Simulation summary

tetragonal Ag₈In (I4/mmm, #139), (100) surface, 4.3 Å film
functional: r2SCAN
mean distance to the closest neighbouring atom: 2.824 Å
slab thickness between the outermost nuclei: 2.807 Å
smallest interatomic separation: 2.769 Å

NaFeGe2O6 (C2/c), (001) surface, 7.9 Å film
functional: MS1
remark: not the ground state
ionization potential (IP): 6.34 eV

BaTiP2O8 (P-3)
functional: EV93
remark: doubtful
effective mass of electrons: 3.76 m0

tetragonal Br₄ClInK₄ (I4/m, #87)
functional: PBEsol
mean atomic volume: 34.2 Å^3/atom